DFT results

Calculations on the reaction [C5H7O2]* + MoCp2H2 → H* + [C5H7O2]MoH(C5H5)2* (MoCp2H2 = bis(cyclopentadienyl)dihydridomolybdenum) at a full inhibitor layer of acetylacetone (enol) (bound by Hacac → C5H7O2* + ½ H2; 3.4 per nm²), less one molecule per cell, on TiN(100) (clean surface) (1.78 nm² periodic slab model) with optB88-vdW//r²SCAN+rVV10 (remark: not checked against measurements; a spectator ligand has slipped on or left its metal) yield a reaction energy from the separated reactants to the adsorbed products of 2.23 eV.
With DFT (r2SCAN), we obtain for Zn at the hcp Ru Σ13 (31-40)[0001] symmetric tilt boundary (one solute per 0.83 nm² of GB, occupying the Ru site that is most compressed) (remark: this method missed its lab check) a segregation energy from substitutional solution in bulk ruthenium (negative when the solute is bound) of -0.47 eV.
Calculations on O on N's site next to a vacancy of Al in wurtzite AlN in P63mc (in its lowest form at each charge) with DFT (r2SCAN) (remark: not checked against measurements) yield a ΔV_rel (q = -2, E_F = E_V) of 3.2 Å³, a relaxation volume in charge state -2 with the Fermi level at the conduction band minimum of -10.2 Å³, a biaxial strain coefficient of the formation energy ((001) plane, tensile strain positive) in charge state -2, Fermi energy at the valence-band maximum of -323 meV/%, a strain derivative of the defect formation energy for uniaxial stress along [100] (tensile strain positive), charge state -2, E_F at the VBM, minimum over defect orientations of -121 meV/% and a max. dE_f/dε over orientations (uniaxial stress ∥ [100], tensile ε > 0, q = -2, E_F = E_VBM) of -104 meV/%.
With B2GP-PLYP-D3(BJ)//ωB97X-D3(BJ), we obtain for the gas-phase dissociation BCl3(NMe3) → BCl2(NMe3) + Cl (remark: not checked against measurements) a bond dissociation energy at 0 K of 4.90 eV.
Calculations on carbon at the Σ19 (331)[1-10] symmetric tilt grain boundary in face-centered cubic copper (1.11 nm² per solute atom) with RPBE (remark: the same calculation in r2SCAN missed its lab check) yield a lowest segregation energy, referenced to an interstitial site in bulk Cu (negative values favour segregation) of -0.63 eV.
With DFT (r2SCAN), we obtain for the Σ19 (331)[1-10] symmetric tilt grain boundary in fluorite NiSi2 (remark: not checked against measurements) an ideal work of separation of 1.83 J/m^2.
With rev-vdW-DF2, we obtain for the reaction CH4* → CH3* + H* on Si-terminated ZrSi2(021) (axes c < a < b) (remark: not checked against measurements) a reaction energy E_rxn, non-interacting separate adsorbates of -0.79 eV.
With r²SCAN+rVV10, we obtain for F2 over fluorinated β-Ga2O3(010) bearing F at 2.9 nm⁻² in terminal and 8.7 nm⁻² in bridging sites (non-dissociative adsorption, θ = 0.73 nm⁻²) (remark: the surface is metastable, as it has a lower form; at best metastable, as a reacted form is lower in r2SCAN+rVV10) a shortest F(adsorbate)-Ga(surface) bond length of 2.35 Å and a largest F-F bond length change upon adsorption of 0.041 Å.
Calculations on the gas-phase dissociative electron attachment e⁻ + AsH(iPr) → AsH + iPr⁻ with CCSD(T)//ωB97X-D3(BJ) (remark: not checked against measurements) yield a thermodynamic threshold (T = 0 K) of 2.49 eV.
Calculations on the gas-phase dissociative ionization e⁻ + GaMe2(AsH3) → GaMe(AsH3) + CH3⁺ + 2 e⁻ with ωB97M-V//ωB97X-D3(BJ) (remark: not checked against measurements) yield a thermodynamic threshold (T = 0 K) of 11.18 eV.
With DD-r²SCAN, we obtain for F on O's site next to N on O's site in monoclinic HfO2 in P21/c (in its lowest form at each charge) (remark: not checked against measurements) an ε(0/-) − E_v of 6.21 eV, a pressure dependence of the (0/-1) level above E_V, d(E_T − E_V)/dP of 23 meV/GPa and a pressure coefficient of the depth of the (0/-1) charge transition level below the conduction band edge of -15 meV/GPa.
With ωB97X-D3(BJ), we obtain for gaseous InEt(hmds)⁺ (singlet, cation of: (bis(trimethylsilyl)amido)(ethyl)indium) a zero-point vibrational energy (ZPVE) of 8.038 eV.